Computed values

Formula & Symmetry & Method & Result \\
\hline
Na3LaU2N6 & C2/m & r²SCAN & average QTAIM charge of Na 0.84 e; average QTAIM charge of La 1.86 e; average QTAIM charge of U 2.46 e; average QTAIM charge of N -1.55 e \\
BaFe(SO$_{4}$)$_{2}$ & P$\bar{1}$, triclinic & HSE & magnitude of the largest Fe magnetic moment within atomic spheres 3.49 Bohr magnetons \\